Simulation summary

According to LAK on r2SCAN geometries, an O atom (bonded to 4 In; 2.85 Å from the defect) at interstitial H (charge -1; as a hydroxyl; nearest metals In at 2.6 Å, In at 2.7 Å, In at 2.7 Å, In at 2.7 Å and In at 2.9 Å) in non-crystalline In2O3 (remark: such values missed their lab check; a learned potential made the glass; it may ionize in a larger cell; metals trap two of the electrons, and in HSE06 such forms are almost never as stable as charge +1) has a quadrupole coupling C_Q of ¹⁷O of 1.26 MHz.

At the B3LYP-D4/C-PCM level, the first saddle point along the reaction coordinate for Al–N cleavage by HF2⁻ in water (AlN modeled as an AlF2(H2O)-NHAl(OH)2(H2O) cluster) (3 further explicit waters, etchant at 1 mol/L, a path on which the metal first binds the new group; at this point: Al-F forms) shows a Al-N distance (bond to the leaving group) of 1.888 Å, a magnitude of the imaginary frequency of 112 cm-1, a Al-F distance (forming bond) of 2.645 Å and an angle between the forming bond and the bond to the leaving group of 77 degrees.

According to RPBE, F diffusion along the Rh(111)/N-terminated TiN(111) coincidence interface (near-coincidence 16:13 cell, rotated through 13.9°, TiN layer under -0.4% and -0.4% in-plane strain) (remark: the same calculation in r2SCAN missed its lab check; an idealized interface; metastable, as the host can rebuild around the defect; some host atoms leave their sites in the lowest form) has a segregation energy from its most stable site in bulk Rh (negative if bound) of -1.84 eV.

According to optB88-vdW//rev-vdW-DF2, the elementary step TaBr5* → TaBr4* + Br* on Al3Ta(110) (Al termination) with CH3 pre-adsorbed at 7.2 per nm² (cell cross-section 1.4 nm^2) (remark: the same calculation in rev-vdW-DF2 missed its lab check on clean surfaces' barriers; the layer has a lower arrangement that the search missed; the layer rearranges into a lower form than its reference; no saddle was found on the path; it binds differently on the clean surface) has an energy of the proposed path's top less that on the clean surface, both relative to the gas of 2.36 eV.

According to r²SCAN, a Ga atom (bonded to 4 O; 3.99 Å from the defect) at an O vacancy (charge +2; the missing O was bonded to 4 Zn; nearest metals Zn at 2.2 Å, Zn at 2.6 Å, Zn at 2.8 Å, Ga at 3.1 Å and Zn at 3.3 Å) in amorphous oxide of Ga and Zn in the atomic ratio 1:2 (remark: not checked against measurements; a learned potential made the glass; includes a lasting rearrangement of the glass; without the cell's charged background, about 0.2 eV higher per unit of positive charge; with the core hole its sign may differ) has an initial-state Ga 1s binding-energy shift (relative to its element's mean in the defect-free film) of -0.07 eV and an initial-state Ga 1s binding-energy shift (relative to the same atom without the defect) of 0.20 eV.

According to r²SCAN, an O atom (bonded to 2 Ga and 1 Zn; 3.56 Å from the defect) at an O vacancy (charge 0; the missing O was bonded to 3 Ga; nearest metals Ga at 1.6 Å, Ga at 1.7 Å, Ga at 2.1 Å, Zn at 2.8 Å and Ga at 3.0 Å) in amorphous oxide of Ga and Zn in the atomic ratio 5:1 (remark: such values missed their lab check; a learned potential made the glass) has a quadrupole coupling C_Q of ¹⁷O of 5.74 MHz and a field-gradient asymmetry η of 0.04.

At the HSE level, the Fe_Ga–F_N center in Ga1 N1 (charge +1, spin 2, about Cs symmetry, nucleus: N with 3 Ga at 1.91 to 1.94 Å and 1 Fe at 1.95 Å, 1.95 Å from the atom with the most spin) shows an isotropic ¹⁴N hyperfine coupling a of 2.14 MHz, an axial ¹⁴N hyperfine coupling b (A∥ = a + 2b) of 0.51 MHz, a quadrupole coupling eQVzz/h of ¹⁴N of -1.21 MHz, a field-gradient asymmetry η of 0.08, a net spin on the atom (in its Voronoi cell) of 0.090 electrons and a net s spin on the atom (in its PAW sphere) of 0.003 electrons.

At the LAK on r2SCAN geometries level, a Zn atom (bonded to 4 O; 3.09 Å from the defect) at interstitial H (charge +1; as a hydroxyl; nearest metals Zn at 2.4 Å, Ga at 2.5 Å, Zn at 2.6 Å, Ga at 2.6 Å and Zn at 2.8 Å) in amorphous oxide of Ga and Zn in the atomic ratio 1:5 (remark: such values missed their lab check; a learned potential made the glass) shows a quadrupole coupling C_Q of ⁶⁷Zn of -12.0 MHz.

At the PBE0-D3(BJ)//ωB97X-D3(BJ) level, the product complex of the gas-phase protolysis MnCp2 + CH3SH → Mn(CH3S)Cp + CpH (sextet) (remark: not checked against measurements; a ground state's spin is unsure) shows an enthalpy at 298 K relative to the separated reactants of -17.2 kJ/mol.

According to rev-vdW-DF2, the band of the bend of CH bonded to two C and Ru (mixed with the bend of CH bonded to two C and Ir; the 2nd highest in wavenumber of 6 such; one mode per cell) at the reacting site after the step RuCp2 → Ru(C5H5)* + C5H5* on clean Ir(111) (supercell cross-section 1.0 nm²) (remark: not checked against measurements; the product may have lower forms) has an infrared intensity (per cell, field normal to the surface) of 0.0 km/mol.

At the RPBE level, PtAl2 [Fm-3m] (fluorite-type structure, in biaxial tension in (100), equal strains in the plane, free along its normal) (remark: not checked against measurements; in r2SCAN an instability sets in before the peak) shows an ideal biaxial strength (first peak of the true stress) of 19.9 GPa and an engineering biaxial strain at the peak stress of 24 %.

According to r²SCAN, diffusion of the pair of substitutional Si and a vacancy on Ni sites along the Σ9 (221)[1-10] symmetric tilt grain boundary in CsCl-type NiAl (remark: not checked against measurements; a path might leave an antisite behind; the defect's lowest form includes an antisite, and might come apart; a lower path may exist) has a migration barrier in the easiest direction minus the bulk's of -0.12 eV and a migration barrier in the easiest direction minus the bulk's, plus the segregation energy of -1.90 eV.

At the GGA-PBEsol level, the polar Pca2₁ phase of HfO2 with 6.25 cat.% Lu and compensating vacancies on 1.56% of O sites ((111)-oriented film at 0% biaxial strain, single Hf30Lu2O63 special quasirandom structure) (remark: not checked against measurements) shows a lattice constant a of 5.232 Å, a lattice constant b of 5.028 Å and a lattice constant c of 5.073 Å.

At the r2SCAN-D4//ωB97X-D3(BJ) level, the gas-phase dissociative ionization e⁻ + Sc(SMe)3 → Sc(SMe)2⁺ + SMe + 2 e⁻ (remark: not checked against measurements) shows a thermochemical threshold energy at 0 K of 9.67 eV.

At the HSE level, the Vac_P–Mg_Ga center in Ga1 P1 (charge -3, spin 1/2, about Cs symmetry, nucleus: P with 3 Ga at 2.33 to 2.34 Å and 1 Mg at 2.59 Å, 4.28 Å from the atom with the most spin, mean of 2 alike) (remark: the isotropic part lacks core polarization) shows an isotropic ³¹P hyperfine coupling a of 29.5 MHz and an axial ³¹P hyperfine coupling b (A∥ = a + 2b) of 3.01 MHz.

At the HSE06 on r2SCAN geometries level, a Zn atom (bonded to 4 O; 2.94 Å from the defect) at interstitial H (charge +1; as a hydroxyl; nearest metals Zn at 2.4 Å, Zn at 2.4 Å, Zn at 2.5 Å, In at 2.8 Å and Ga at 2.8 Å) in amorphous 1:3:6 indium-gallium-zinc oxide (remark: such values missed their lab check; a learned potential made the glass; includes a lasting rearrangement of the glass; the sign means little, as η is near 1) shows a quadrupole coupling C_Q of ⁶⁷Zn of -14.5 MHz.